Calculated properties

Within DFT (PBEsol), an atomically thin sheet of Bi2SSeTe (-0.75% biaxial strain in its plane) is found to have an average distance from each atom to its closest neighbor of 2.872 Å, a thickness between the outermost atoms of 7.194 Å, a shortest Te–neighbor distance in the first coordination shell of 3.200 Å and a distance from Te to its farthest first-shell neighbor of 3.200 Å.

Within DFT (r2SCAN), ordered Ge0.5Sn0.5O2 (P63mc, no. 186) (on the lattice of GeTiO4) is found to have an average distance from each atom to its closest neighbor of 1.705 Å and an avg. NN distance at the Sn site (4 neighbors) of 1.852 Å.

Within DFT (PBE), K2ReCl3Br3 (R3m, no. 160) (+1.5% shear strain between [0001] and [1-100]) is found to have an average distance from each atom to its closest neighbor of 2.697 Å, a shortest Re–neighbor distance in the first coordination shell of 2.372 Å and a distance from Re to its farthest first-shell neighbor of 2.531 Å.

Within DFT (PBEsol), ordered In0.5Ga1.5O3 (Cm, no. 8) (+2% biaxial strain in the (010) plane, other dimensions held) is found to have an average distance from each atom to its closest neighbor of 1.906 Å, a shortest In–neighbor distance in the first coordination shell of 2.121 Å and a distance from In to its farthest first-shell neighbor of 2.227 Å.

Within DFT (PBE), Sn5S4Se (Immm) (+2% biaxial strain in the (001) plane, other dimensions held) is found to have an average distance from each atom to its closest neighbor of 2.954 Å, a shortest Se–neighbor distance in the first coordination shell of 3.008 Å and a distance from Se to its farthest first-shell neighbor of 3.037 Å.

Within DFT (r2SCAN), ZrSiO4 (P4/nbm) (+1.5% shear strain between [100] and [001]) is found to have an average distance from each atom to its closest neighbor of 1.750 Å, a shortest Si–neighbor distance in the first coordination shell of 1.659 Å and a distance from Si to its farthest first-shell neighbor of 1.663 Å.

VSnS4 (P3m1, no. 156) (+1% biaxial strain in the (0001) plane, other dimensions held) was studied in PBE+D3(BJ), where its average distance from each atom to its closest neighbor equals 2.478 Å, its shortest V–neighbor distance in the first coordination shell equals 2.414 Å and its distance from V to its farthest first-shell neighbor equals 2.419 Å.

Within DFT (PBEsol), Co (Fm-3m, no. 225) is found to have an average distance from each atom to its closest neighbor of 2.447 Å, an a-axis lattice constant of 3.461 Å and an avg. NN distance at the Co site (12 neighbors) of 2.447 Å. Experiment gives it a = 3.544 Å (αCo (fcc)).

ordered Mg0.2Zn0.8S0.8Se0.2 (R3m, no. 160) (+1.5% uniaxial strain along [1-100], other dimensions held) was studied in DFT-LDA, where its average distance from each atom to its closest neighbor equals 2.329 Å, its shortest Zn–neighbor distance in the first coordination shell equals 2.304 Å and its distance from Zn to its farthest first-shell neighbor equals 2.420 Å.

Ga3Al3N5As (Cm, no. 8) (+2% biaxial strain in the (010) plane, other dimensions held) was studied in DFT (PBE), where its average distance from each atom to its closest neighbor equals 2.008 Å, its shortest Ga–neighbor distance in the first coordination shell equals 1.988 Å and its distance from Ga to its farthest first-shell neighbor equals 2.099 Å.

TiF2Br2 (Cmmm, no. 65) (+1.6% biaxial strain in the (010) plane, other dimensions held) was studied in PBE+D3(BJ), where its average distance from each atom to its closest neighbor equals 2.150 Å, its shortest Ti–neighbor distance in the first coordination shell equals 1.985 Å and its distance from Ti to its farthest first-shell neighbor equals 1.987 Å.

NbZrO4 (P4/mmm, no. 123) (+3.6% uniaxial strain along [110], other dimensions held) was studied in DFT (PBEsol), where its average distance from each atom to its closest neighbor equals 2.183 Å, its shortest O–neighbor distance in the first coordination shell equals 2.177 Å and its distance from O to its farthest first-shell neighbor equals 2.602 Å.

GeCSi10 (Cm, no. 8) (+3.38% shear strain between [010] and [001]) was studied in DFT (PBE), where its average distance from each atom to its closest neighbor equals 2.219 Å, its shortest Ge–neighbor distance in the first coordination shell equals 2.208 Å and its distance from Ge to its farthest first-shell neighbor equals 2.454 Å.

Within DFT (PBEsol), CdZn2As2 (P-42m) (on the lattice of CdZn2P2) is found to have an average distance from each atom to its closest neighbor of 2.476 Å and an avg. NN distance at the As site (6 neighbors) of 2.516 Å.

An atomically thin sheet of ZrSSe (+1.6% biaxial strain in its plane) was studied in DFT (PBEsol), where its average distance from each atom to its closest neighbor equals 2.602 Å, its thickness between the outermost atoms equals 2.970 Å, its shortest Zr–neighbor distance in the first coordination shell equals 2.555 Å and its distance from Zr to its farthest first-shell neighbor equals 2.696 Å.

Within DFT (PBEsol), Zr6NiZn (Pm-3, no. 200) (+1.6% uniaxial strain along [111], other dimensions held) is found to have an average distance from each atom to its closest neighbor of 2.746 Å, a shortest Zn–neighbor distance in the first coordination shell of 3.014 Å and a distance from Zn to its farthest first-shell neighbor of 3.043 Å.

Within DFT (PBEsol), Ru3WO8 (R-3, no. 148) (+2.4% biaxial strain in the (0001) plane, other dimensions held) is found to have an average distance from each atom to its closest neighbor of 2.004 Å, a shortest W–neighbor distance in the first coordination shell of 1.990 Å and a distance from W to its farthest first-shell neighbor of 1.990 Å.

W3MoS8 (Imm2) (+2.25% shear strain between [100] and [010]) was studied in PBE+D3(BJ), where its average distance from each atom to its closest neighbor equals 2.403 Å, its shortest Mo–neighbor distance in the first coordination shell equals 2.400 Å and its distance from Mo to its farthest first-shell neighbor equals 2.406 Å.

An atomically thin sheet of GeCrTe3 (+3.6% biaxial strain in its plane) was studied in DFT (PBE), where its average distance from each atom to its closest neighbor equals 2.648 Å, its thickness between the outermost atoms equals 3.323 Å, its shortest Ge–neighbor distance in the first coordination shell equals 2.415 Å and its distance from Ge to its farthest first-shell neighbor equals 2.671 Å.

Within DFT (PBEsol), Ca2RuSnO6 (I4/m, no. 87) (on the lattice of Sr2RuSnO6) is found to have an average distance from each atom to its closest neighbor of 2.104 Å and an avg. NN distance at the Ca site (8 neighbors) of 2.631 Å.

Within DFT (PBEsol), an atomically thin sheet of WS2 is found to have an average distance from each atom to its closest neighbor of 2.399 Å, a thickness between the outermost atoms of 3.135 Å, an a-axis lattice constant of 3.146 Å and an avg. NN distance at the W site (6 neighbors) of 2.399 Å.

Within PBE+D3(BJ), HfSiSe (P4/nmm) (on the lattice of HfSiTe) is found to have an average distance from each atom to its closest neighbor of 2.731 Å and an avg. NN distance at the Se site (4 neighbors) of 2.810 Å.

SiGe (Cm) (+2.4% uniaxial strain along [010], other dimensions held) was studied in DFT (PBEsol), where its average distance from each atom to its closest neighbor equals 2.393 Å, its shortest Ge–neighbor distance in the first coordination shell equals 2.408 Å and its distance from Ge to its farthest first-shell neighbor equals 2.470 Å.

CuCd2GaS4 (I-42m) (-3.6% biaxial strain in the (100) plane, other dimensions held) was studied in DFT (PBE), where its average distance from each atom to its closest neighbor equals 2.336 Å and its distance from S to its farthest first-shell neighbor equals 2.491 Å.

In2AlBi3 (P3m1, no. 156) (on the lattice of In2AlSb3) was studied in DFT (r2SCAN), where its average distance from each atom to its closest neighbor equals 2.755 Å and its avg. NN distance at the Bi site (4 neighbors) equals 2.786 Å.

MgCdZnO3 (P3m1, no. 156) (+1.5% uniaxial strain along [1-100], other dimensions held) was studied in DFT (PBE), where its average distance from each atom to its closest neighbor equals 2.197 Å, its shortest Mg–neighbor distance in the first coordination shell equals 2.156 Å and its distance from Mg to its farthest first-shell neighbor equals 2.184 Å.

MnFe2Ni9 (P-3m1, no. 164) (+3% biaxial strain in the (0001) plane, other dimensions held) was studied in DFT (PBEsol), where its average distance from each atom to its closest neighbor equals 2.486 Å, its shortest Ni–neighbor distance in the first coordination shell equals 2.479 Å and its distance from Ni to its farthest first-shell neighbor equals 2.565 Å.

Within DFT (PBE), TaWC2 (R-3m, no. 166) (+2.4% uniaxial strain along [1-100], other dimensions held) is found to have an average distance from each atom to its closest neighbor of 2.218 Å, a shortest Ta–neighbor distance in the first coordination shell of 2.233 Å and a distance from Ta to its farthest first-shell neighbor of 2.260 Å.

Within DFT (PBEsol), PtRu3GeSi3 (Pm, no. 6) (on the lattice of PtNi3GeSi3) is found to have an average distance from each atom to its closest neighbor of 2.362 Å and an avg. NN distance at the Ru site (10 neighbors) of 2.536 Å.

2H-SnS2 (P-3m1, no. 164) (+3% biaxial strain in the (0001) plane, other dimensions held) was studied in PBE+D3(BJ), where its average distance from each atom to its closest neighbor equals 2.616 Å, its shortest S–neighbor distance in the first coordination shell equals 2.616 Å and its distance from S to its farthest first-shell neighbor equals 2.616 Å.

Within DFT (PBEsol), Hf2Si3C5 (P3m1, no. 156) (+3% biaxial strain in the (11-20) plane, other dimensions held) is found to have an average distance from each atom to its closest neighbor of 1.992 Å, a shortest Si–neighbor distance in the first coordination shell of 1.898 Å and a distance from Si to its farthest first-shell neighbor of 2.033 Å.

Rb3BiCl6 (Fm-3m, no. 225) (on the lattice of Cs3BiCl6) was studied in DFT (r2SCAN), where its average distance from each atom to its closest neighbor equals 3.070 Å and its d_avg (Rb site to first-shell neighbours) equals 4.001 Å.